First-principles data

Q: What does r²SCAN give for Hf2VFeAl2 (space group Amm2)?
A: The site-resolved magnetic moment (V) is 1.08 μB.

Q: What does r²SCAN+rVV10 give for BaEuI2Br2 (space group P2/c)?
A: The site-resolved magnetic moment (Eu) is 6.91 μB.

Q: What does r²SCAN give for La2NiN3 (space group Immm)?
A: The site-resolved magnetic moment (Ni) is 0.38 μB.

Q: What does r²SCAN+U give for FrPuF6 (space group R-3)?
A: The site-resolved magnetic moment (Pu) is 2.68 μB.

Q: What does r²SCAN+U give for NaZr2TiF11 (space group C2/m)?
A: The site-resolved magnetic moment (Ti) is 1.38 μB.

Q: What does r²SCAN give for tau-Zr2Co21B6?
A: The site-resolved magnetic moment (Zr) is -0.24 μB and the site-resolved magnetic moment (B) is -0.09 μB.

Q: What does r²SCAN+rVV10 give for RbCeBeSe4 (space group P21/m)?
A: The site-resolved magnetic moment (Ce) is 0.35 μB.

Task: estimate the r²SCAN result for Ni2CoGa (space group C2/m).
Answer: site-resolved magnetic moment (Co) 1.76 μB and site-resolved magnetic moment (Ga) -0.04 μB

Q: What does r²SCAN give for UPu4O10 (space group I4/m)?
A: The site-resolved magnetic moment (U) is 1.24 μB and the site-resolved magnetic moment (Pu) is 3.79 μB.

Task: estimate the r²SCAN+U result for K2NpSnCl8 (space group P2/m).
Answer: site-resolved magnetic moment (Np) 2.88 μB

Q: What does r²SCAN give for K3NaCd2F9 (space group P-3m1)?
A: The site-resolved magnetic moment (Cd) is 0.13 μB.

Task: estimate the r²SCAN result for FeCoNi2 (space group I4/mmm).
Answer: site-resolved magnetic moment (Fe) 3.01 μB, site-resolved magnetic moment (Co) 1.88 μB and site-resolved magnetic moment (Ni) 0.74 μB